Computed values

We ran r2SCAN on the double perovskite Sr2HoRuO6(010) surface (terminated by O over O and Sr) (remark: 4f moments left out) and found that its Ru magnetic moment (topmost sites, within atomic spheres) is 1.36 μ_B.
We ran HSE06 on TiS3 (P21/m) and found that its computed electronic band gap of a single layer is 1.12 eV.
We ran HSE06 on Zn-site Ni in ZnTe and found that its ZPL energy for electron capture by the 0 charge state is 1.29 eV, its reorganization energy for electron capture by the q = 0 defect is 0.16 eV, its mean phonon energy ħω for electron capture at q = 0 is 19 meV, its S (Huang–Rhys, lower bound) for e⁻ capture at q = 0 is 8.5, its classical ΔE_b for nonradiative electron capture at charge 0 is 1.96 eV and its emission peak energy for radiative electron capture in charge state 0 is 1.13 eV.
When a Ba-on-Hg antisite defect in BaHgSe2 (Pmc2_1) (Wyckoff 2b, (x, y, z) = (0.5, 0.14, 0.51)) is calculated with r²SCAN+rVV10 with HSE06 band edges, the charge-state transition level (+/0) referenced to the VBM is 0.35 eV and the charge-state transition level (+/0) under the CBM is 1.22 eV.
We ran r²SCAN with HSE06 band edges on interstitial O in AgTaO3 (R-3c) and found that its unpaired-spin count for q = +1 is 1, its unpaired-spin count for q = 0 is 0.00, its unpaired-spin count for q = -1 is 1 and its unpaired-spin count for q = -2 is 0.00.
When Nb-site Ti in Ba4Nb2O9 (P6_3/m) is calculated with r²SCAN with HSE06 band edges, the unpaired-spin count for q = +1 is 0.00, the unpaired-spin count for q = 0 is 1 and the unpaired-spin count for q = -1 is 0.00.
We ran r2SCAN on the (111) surface of L12 CrPt3 (Pm-3m) (ending in CrPt3 over CrPt3) and found that its outward shift δz of outer Cr atoms with respect to mid-slab is 0.03 Å and its outward shift δz of outer Pt atoms with respect to mid-slab is -0.02 Å.
When the Si–vacancy complex (Si_Hf–V_Hf) in ordered Hf0.5Zr0.5O2 (Pc) (ordered alloy structure) is calculated with PBE0 (remark: the host may rearrange around Si_Hf–v_Hf(-1); Si_Hf–v_Hf(-4) may not be converged), the charge-state transition level (-/4-) referenced to the VBM is 2.21 eV.
We ran r2SCAN on the (001) surface of RbCrO3Cl (P21/c) (ending in O over O) and found that its surface energy per unit area is 0.13 J/m².
We ran r2SCAN on the (101) surface of ErMn2Si2 (I4/mmm) (ending in half a plane of Er over Mn) and found that its mean in-plane tensile surface stress is -0.6 N/m.
We ran r²SCAN+rVV10 on the (101) surface of Ba2OTe (P4/nmm) (ending in Te over Ba) and found that its outward shift δz of outer Te atoms with respect to mid-slab is -0.31 Å.
When the (11-1) surface of C12H12Cl4Cu2N6 (C2/c) (ending in H (out of 3 H) over 2 H (out of 3 H) and 2 H) is calculated with r²SCAN+rVV10, the E − E_VBM of occupied surface states is 0.17 eV and the mean in-plane tensile surface stress is 0.0 N/m.